Calculated properties

- W(110)–amorphous Al2O3–W(110) junction with O added at an areal density of 6.2 nm⁻², O atom (bonded to 3 Al at 1.71 to 1.91 Å; 2.6 Å from the defect's centre; 5.3 Å into the amorphous Al2O3 from the electrode's outer plane) at an O vacancy (3.8 Å into the amorphous Al2O3 from the electrode's outer plane) in a stack: r2SCAN ΔSCF (remark: atoms' shifts narrowly missed their lab check; one small model of the interface; the stack has a lower, rebuilt form; includes a wider rearrangement of the stack; a lower structure may be missing; the oxide's binding energies are probably too high) O 1s BE (vs. E_F, calibrated to one measured line) 532.60 eV
- gas-phase oxidative addition MoCp2 + GeH4 → MoH(GeH3)Cp2: ωB97X-D3(BJ) change in entropy from reactants to products at 298 K and 1 bar -169.6 J/(mol K), zero-point vibrational energy contribution to the heat of reaction 16.3 kJ mol⁻¹
- hexagonal La2O3, Cr-on-La substitution, M_tot = 4 μ_B at q = -1, M_tot = 5 μ_B at q = -2, metastable state at q = -1: r2SCAN (remark: one charge is never the lowest (negative U); the spin is unsure; the host also self-traps holes; from an extrapolated curve; such barriers missed their lab check, and real ones can be far lower) classical hole capture barrier at charge -2 from the configuration coordinate diagram 1.74 eV
- monoclinic HfO2 (space group P21/c), Sr on Hf's site next to W on Hf's site, charge +1, spin 1/2, about C1 symmetry, nucleus: O with 1 O at 2.07 Å and 4 Hf at 2.21 to 2.49 Å, 2.07 Å from the atom with the most spin: HSE06 (remark: this charge is never the stable one) ¹⁷O A_iso -81.0 MHz, ¹⁷O dipolar hyperfine coupling T (A∥ = a_iso + 2T) -72.3 MHz, electric quadrupole interaction constant eQV_zz/h of O-17 -6.55 MHz, nuclear quadrupole coupling asymmetry η 0.06, site spin magnetisation (Voronoi-cell integration) 0.441 electrons, s-orbital spin population in the atom's PAW sphere 0.013 electrons
- zircon-type HfSiO4, La-on-Hf substitution neighboring a vacant O site, defect charge of +1: r2SCAN (remark: such values missed their lab check; the frozen core may make Si's shifts 10 to 20% too large) initial-state Si 2p core-level binding energy shift relative to the pristine crystal for an atom 3.0 Å from the defect center 0.06 eV, initial-state Si 2p core-level binding energy shift relative to the pristine crystal for an atom 3.4 Å from the defect center 0.76 eV, initial-state Si 2p core-level binding energy shift relative to the pristine crystal for an atom 6.2 Å from the defect center 0.60 eV
- the reaction Co(cyclo[C(CHCH3)CHCHCHCH])(EtCp)* → Co(EtCp)* + cyclo[C(CHCH3)CHCHCHCH]* on Co/Si-terminated CoSi2(110): harmonic transition-state theory on optB88-vdW//rev-vdW-DF2 (remark: the same calculation in rev-vdW-DF2 missed its lab check on barriers) log10(k_f/s⁻¹) at 200 °C 8.8, log10(k_f/s⁻¹) at 300 °C 9.7, log10(k_f/s⁻¹) at 400 °C 10.3, 300 °C reverse rate constant per site at unit coverages, log10(k/s⁻¹) -7.0
- the reactant complex of the gas-phase protolysis HfF4 + (CH3)3CNH2 → Hf((CH3)3CNH)F3 + HF, singlet: ωB97X-D3(BJ) entropy difference ΔS vs. free reactants (298 K, 1 bar) -155.4 J/(mol K), net Hirshfeld charge on the first reactant moiety -0.28 e
- β-Si3N4 (space group P63/m), C on Si's site next to Hf on Si's site, charge -1, spin 1/2, about Cs symmetry, nucleus: Si with 4 N at 1.73 to 1.78 Å, 2.89 Å from the atom with the most spin, mean of 2 alike: HSE06 (remark: the isotropic part lacks core polarization) ²⁹Si a_iso -42.9 MHz, axial component b of the ²⁹Si hyperfine tensor (A∥ = a + 2b) -3.20 MHz